Crystal & Space group & Case & Theory & Remark & Result \\
\hline
HfF$_{4}$(s) & C2/c & etch reaction HfF4(s) + 2 N2H4(g) → HfF4(N2H4)2(g) & RPBE//r2SCAN+rVV10 & only r2SCAN+rVV10 has a lab check's verdict & overall ΔE per removed atom -0.84 eV \\
clean Re(0001) single-crystal surface & - & ordered monolayer of the carboxylic acid C11H5F17O2 (R-COOH → RCOO* + ½ H2, R = 1H,1H,2H,2H-perfluorodecyl) & r2SCAN+rVV10 on rev-vdW-DF2 geometries & this kind of calculation missed its lab check & molecular areal density of lowest energy per molecule (candidates 2.54, 3.05 and 3.81) 3.81 molecules/nm² \\
cyclo[CCHCHCHCH]_ads → cyclo[CCCHCHCH]_ads + H_ads at the rhodium (100) surface & - & - & harmonic transition-state theory on optB88-vdW//rev-vdW-DF2 & the same calculation in rev-vdW-DF2 missed its lab check on barriers & 200 °C forward rate constant, log10(k/s⁻¹) 7.3; 300 °C forward rate constant, log10(k/s⁻¹) 8.3; 400 °C forward rate constant, log10(k/s⁻¹) 9.1; base-10 logarithm of the per-site reverse rate constant in s⁻¹ at 300 °C and unit coverages 8.5 \\
TiN & Fm$\bar{3}$m, #225 & Mn dopant at an Ti lattice site, cation-plane coherent TB on (111), & r²SCAN & - & m_Mn at the fault-plane nearest site 3.78 Bohr magnetons; m_Mn away from the fault (bulk-like site) 3.86 Bohr magnetons \\